Cr_{Hf} in 1T-hafnium disulfide [P-3m1] was studied in r2SCAN+rVV10 with HSE06 band edges (remark: a further charge may be stable; this method missed its lab check), where its maximum stable charge state equals 0.00 e and its lowest value of q among the stable charge states equals -1 e. A C atom (in C8H8O2Ru; bonded to H, 2 C and Ru; C-C 1.43 to 1.52 Å, C-Ru 2.25 Å; one of 2 alike) of the adsorbed product of the step Ru(chd)(CO)3 → Ru(chd)(CO)2* + CO (chd = 1,3-cyclohexadiene) on surface-hydroxylated (0001) α-Al2O3 (areal density of bridging OH = 15.3 nm⁻²) (surface coverage 0.73 nm⁻²) was studied in PBEsol ΔSCF on r2SCAN+rVV10 geometries (remark: not checked against measurements; the product may have lower forms), where its core-level C 1s binding-energy shift (relative to C bonded to H, 2 C and Ru in gaseous Ru(chd)(CO)3, 1.43, 1.51 and 2.22 Å from its heavy neighbours) equals -1.63 eV. Within binary-encounter-Bethe (BEB) theory on Hartree-Fock orbitals with an ωB97M-V threshold, gaseous Al(OiPr)3 (name: triisopropoxoaluminium) (remark: not checked against measurements) is found to have a total electron-impact ionization cross section at 70 eV of 30.1 Å², a total electron-impact ionization cross section at 100 eV of 29.8 Å², a total electron-impact ionization cross section at 200 eV of 24.2 Å², a total electron-impact ionization cross section at 500 eV of 14.4 Å² and a total electron-impact ionization cross section at 1000 eV of 8.78 Å². Within r2SCAN+rVV10, a shorted BaTiO3-based FeCAP (P4mm phase, (001) orientation) with Pd(001) electrodes (17 cation planes thick, ending in BaO, fcc Pd strained to fit the film, abrupt single-domain model, at the interface that the polarization points away from) (remark: not checked against measurements) is found to have an interfacial O–Pd contact density (O in the film, Pd in the electrode) of 6.4 per nm², a d_min(O_film–Pd_electrode) of 2.12 Å, an average O(film)–Pd(electrode) contact distance of 2.12 Å, an interfacial Ba–Pd contact density (Ba in the film, Pd in the electrode) of 31.8 per nm², a d_min(Ba_film–Pd_electrode) of 2.83 Å and an average Ba(film)–Pd(electrode) contact distance of 3.51 Å. [In(H2O)6]³⁺(aq) + C4H13N3(aq) ⇌ [In(C4H13N3)(H2O)3]³⁺(aq) + 3 H2O (ligand, in any protonation state: diethylenetriamine) was studied in r2SCAN-D4/SMD//B3LYP-D4 with 12 explicit outer waters (remark: the same calculation in ωB97M-V/SMD missed its lab check; the method's mean absolute error on like measurements is 1.9 log units), where its log10 K_assoc at T = 25 °C equals 13.1. Within r2SCAN+rVV10, the reaction SiH2Cl* → SiH* + HCl(g) (elimination from an adsorbed fragment; the group's Cl leaves with one of its own H atoms) at two bonded surface atoms (Ge-SiH2Cl and Ge-H) on H-terminated Ge(110) except at the reaction site (1.36 nm² supercell) (remark: not checked against measurements) is found to have a reaction energy to the separated products of 2.82 eV, a reaction energy to the adsorbed products, before desorption of 2.51 eV and a desorption energy of the gaseous product of 0.31 eV. Within DD-PBE0 on r2SCAN geometries, an extra Zn atom in amorphous Al3O3N (charge +2, Fermi level at mid-gap, mean over cells' lowest sites) (remark: not checked against measurements; a learned potential made the glass; the glass settled further in some cells) is found to have an E_sol (ref. free Zn atom) of -0.59 eV. the clean RuAl(110) surface with an adsorbed Ru_6 cluster (most stable cluster geometry obtained, surface reaction not included) was studied in RPBE (remark: the same calculation in r2SCAN+rVV10 missed its lab check; a larger cell may hold a lower, longer shape), where its energy gain per atom on clustering of isolated adatoms (positive if clustering is favorable) equals 0.49 eV, its detachment energy of one atom to an isolated adatom equals 0.64 eV, its formation energy per metal atom (reference: bulk metal) equals 0.93 eV, its average binding energy per atom of the supported cluster, free-atom reference (positive = bound) equals 5.05 eV, its E_4 + E_2 − EN (adsorbed clusters, N the total number of atoms) equals 0.64 eV and its E_3 + E_3 − EN (adsorbed clusters, N the total number of atoms) equals 1.27 eV. a substrate-free ZrO2 film with a thickness of 5 cation layers, cut parallel to the (111) plane of the polar Pca21 crystal (c as the polar axis, biaxial strain of -3%, OH⁻/H⁺ adsorbed on the positive/negative polar surfaces, 1 each per 43 Å²) was studied in r2SCAN+rVV10 (remark: not checked against measurements), where its expansion (+) or contraction (−) of the 1–2 cation layer spacing relative to bulk (numbering starts at the face the polarization points toward) equals 0.0 %, its expansion (+) or contraction (−) of the 2–3 cation layer spacing relative to bulk (numbering starts at the face the polarization points toward) equals -0.4 %, its expansion (+) or contraction (−) of the 3–4 cation layer spacing relative to bulk (numbering starts at the face the polarization points toward) equals 0.2 % and its expansion (+) or contraction (−) of the 4–5 cation layer spacing relative to bulk (numbering starts at the face the polarization points toward) equals -0.1 %. a Si dangling-bond defect with one Si–O and two Si–Si back bonds near the interface of the HfO2/nitrided SiO2 bilayer on (001)-oriented Si (interface 1 (SiO2 on the upper Si(001) face), 0.4 Å into the Si) was studied in TASK (remark: one site in one model; the same calculation in HSE06 failed its lab check), where its U_eff (q = 0) equals 1.05 eV. an isolated system of one neutral chlorine atom and one neutral iridium atom (zero of energy at infinitely separated atoms, lowest electronic state obtained) was studied in scalar-relativistic LDA (remark: not checked against measurements; lacks spin-orbit coupling, which matters here), where its E_int at R = 1.6 Å equals 1.218 eV, its E_int at R = 1.8 Å equals -3.411 eV and its E_int at R = 2 Å equals -4.608 eV. Within r2SCAN, N-doped Pca2₁ Hf0.5Zr0.5O2 with N substituting on 6.25% of the anion sublattice and compensating O vacancies on 3.12% of O sites (σ = 0, one Hf16Zr16O58N4 SQS supercell, coherent polarization reversal with polar/spacer layer exchange) (remark: not checked against measurements) is found to have a ferroelectric switching barrier of 43.8 meV per formula unit, an energy of the switched state relative to the initial state, with the dopant sites unchanged of 37.7 meV per formula unit and a half the switched polarization along c of 43.8 μC/cm2. The reaction MoO2Cl2 → MoO2Cl2* (between the inhibitors) at a full inhibitor layer of pyridine (bound by pyridine → C5H4N* + ½ H2; 4.7 per nm²) on clean W(110) surface (surface cell area 1.48 nm²) was studied in optB88-vdW//r2SCAN+rVV10 (remark: not checked against measurements; the inhibitors move aside, over an unknown barrier), where its reaction energy to the adsorbed products, relative to the separated reactants equals -0.91 eV. Within PBE0-D3(BJ)//ωB97X-D3(BJ), the gas-phase ion-pair formation e⁻ + Et2O → CH3CHOCH2CH3⁺ + H⁻ + e⁻ (parent molecule: diethyl ether) (remark: not checked against measurements) is found to have a minimum energy thermochemically required for the reaction at 0 K of 9.43 eV. Ir(cyclo[CCHCHCHCH])(CO)2 adsorbed on Ir(111) was studied in rev-vdW-DF2, where its shortest bond from adsorbate Ir to surface Ir equals 2.56 Å, its shortest interfacial C–Ir bond, adsorbate C to surface Ir equals 1.97 Å, its longest intra-adsorbate Ir-C bond length equals 2.15 Å, its longest carbon-carbon bond length in the adsorbate equals 1.51 Å and its longest intra-adsorbate C-O bond length equals 1.18 Å. Within ωB97M-V//ωB97X-D3(BJ), the gas-phase dissociation MgCp(SH)⁺ → Mg(SH) + Cp⁺ (remark: not checked against measurements) is found to have a reaction energy for dissociation at 0 K of 3.30 eV. Within scalar-relativistic MP2, an isolated pair of neutral Ga and Lu atoms (lowest electronic state found, relative to the separate atoms) (remark: not checked against measurements; less sure, as one determinant describes the pair poorly) is found to have an E_int at R = 1.8 Å of 5.498 eV. An O atom (bonded to 2 In and 1 Zn; 2.89 Å from the defect) at an O vacancy holding one H (charge +1; as H on metal; the missing O was bonded to 3 In; nearest metals In at 2.1 Å, In at 2.3 Å, In at 2.6 Å, In at 2.9 Å and In at 3.3 Å) in amorphous oxide with a metal composition of In:Ga:Zn = 5:1:6 was studied in LAK on r2SCAN geometries (remark: such values missed their lab check; a learned potential made the glass), where its nuclear quadrupole coupling constant C_Q of ¹⁷O equals 4.36 MHz. Within RPBE, Si (silicon) [Fd-3m] (tensile axis [111], superimposed isotropic tension held at 2 GPa, remaining stresses relaxed, with the hydrostatically expanded crystal as the stress and strain reference) (remark: not checked against measurements) is found to have an ideal tensile strength (first maximum of the true stress) of 16.1 GPa and an engineering strain at the peak of the tensile stress–strain curve of 17.5 %. Within PBEsol + Boltzmann transport with a constant mean free path, MgPt5As [P4/mmm] (r2SCAN-relaxed structure) (remark: not checked against measurements) is found to have a transverse ordinary magnetoresistance Δρ/ρ0 (three-axis mean, B × mean free path = 100 T·nm) of 1.4 %, a transverse ordinary magnetoresistance Δρ/ρ0 (three-axis mean, B × mean free path = 1000 T·nm) of 30 %, a longitudinal Lorentz-force magnetoresistance Δρ/ρ0 (three-axis mean, B × mean free path = 100 T nm) of 0.41 % and a longitudinal Lorentz-force magnetoresistance Δρ/ρ0 (three-axis mean, B × mean free path = 1000 T nm) of 12 %. Within ωB97X-D3(BJ), the post-reactive complex in the gas-phase reaction of Co(CH2CHCH2)(CO)3 with HCl to give CoCl(CO)3 and CH3CHCH2 (singlet spin state) is found to have a distance between the Co and C atoms whose bond is broken in the reaction of 2.11 Å, a cobalt-carbon bond order from Mayer analysis for the bond that the reaction breaks of 1.08, a distance between the H and Cl atoms whose bond is broken in the reaction of 4.67 Å, a hydrogen-chlorine bond order from Mayer analysis for the bond that the reaction breaks of 0.00, a d(Co–Cl) for the bond formed by the reaction of 2.26 Å and a MBO of the Co–Cl bond that forms in the reaction of 0.90. Within HISS, V_O + 2H near the interface of a-Al2O3 on bixbyite In2O3(001) (in bixbyite In2O3, 0.0 Å from interface 1) (remark: one site in one model; a metastable level in HSE06; the passivant doesn't stay bonded at the defect; a nearby site is lower; a lower state of another sort isn't counted; its depth differs with its charge; the same calculation in HSE06 missed its lab check) is found to have a +4/+3 transition level above the VBM of bixbyite In2O3 of 2.99 eV. interstitial H in amorphous In-Ga oxide (In:Ga = 1:2) (180-atom sample no. 8) was studied in r2SCAN (remark: a learned potential made the glass; the activation energy is too high, to judge by measurements), where its long-range diffusion barrier relative to the most stable site, q = +1 equals 1.62 eV. Within rev-vdW-DF2, the band of the rock of CH3 bonded to Si (mixed with the bend of NH bonded to two Si; the 3rd highest in wavenumber of 3 such; 2 modes per cell) at the reacting site after the step N-H* + SiMe3Cl → N-SiMe3* + HCl on (0001)-oriented β-Si3N4 with 6.0 NH2 and 6.0 NH surface species per nm² (1.5 nm² surface cell) (remark: not checked against measurements; the product may have lower forms; less sure, as it couples to atoms that were held) is found to have a surface-normal component of the infrared intensity per cell of 1.8 km/mol.